Computed values

Compound	Symmetry	System	Theory	Remark	Result	measured
orthorhombic AgNi2Au2Sn	No. 44	-	r2SCAN+rVV10	-	volume 16.2 Å³/atom	-
Li2Cu2SeTe	P-6m2	-	r2SCAN meta-GGA	-	formation energy -0.61 eV/atom	-
rutile TiO2	P42/mnm	-	AM05	-	calculated band gap 1.84 eV	band gap = 3.0 eV (rutile, bulk)
tetragonal ZrAuGe2	No. 123	-	LAK	-	density of states within about 0.2 eV of the Fermi level 0.381 states/eV per atom	-
orthorhombic Sc2FeRuIn2	No. 38	-	HSE06 hybrid DFT	-	lowest optical phonon at the zone centre (negative if imaginary) 115.3 cm⁻¹	-
tetragonal Zr2Co	No. 139	-	r2SCAN meta-GGA	-	magnetic moment 0.49 μB/atom	-
CaC2-type BaO2	-	-0.75% uniaxial strain along [110]	HSE06 hybrid DFT	-	calculated band gap 3.81 eV	-
hexagonal LiSrBi	No. 194	-	DFT-LDA	-	electron effective mass 0.34 m_e	-
AcScTeO6	P312	-2% uniaxial strain along [0001]	HSE06 hybrid DFT	-	lattice constant a 5.388 Å; lattice constant c 5.198 Å; density 6.298 g/cm³; mean distance to the nearest neighbour 2.008 Å; shortest distance from Ac to its first shell of neighbours 2.529 Å; longest distance from Ac to its first shell of neighbours 2.529 Å	-
trigonal Bi3Sb2Te	No. 164	-	PET-OMat-S (machine-learned potential)	doubtful: it relaxed to a cell whose proportions differ from the given one's by over 8%; without LO-TO splitting	highest zone-center phonon 123 cm-1	-
rhombohedral CdCN2	No. 166	+3.6% shear strain between [11-20] and [1-100]	DFT-LDA	without LO-TO splitting	highest zone-center phonon 2057 cm-1	-
tetragonal ordered CdSn0.5Si0.5Sb2	No. 82	-	r2SCAN meta-GGA	-	volume 32.6 Å³/atom	-
cubic TaNi5	No. 216	-	PET-MAD-S 1.6 (machine-learned potential)	without LO-TO splitting	highest zone-center phonon 455 cm-1	-
monoclinic ordered MgPb2S1.5Se1.5	No. 8	-	DFT (PBEsol)	-	volume 24.3 Å³/atom	-
CaSiN2	I-42d	-	DFT (PBEsol)	without LO-TO splitting	highest zone-center phonon 899 cm-1	-
Zr2AgAl	P4/mmm	-	PET-OMAD-S (machine-learned potential)	-	volume 18.8 Å³/atom	-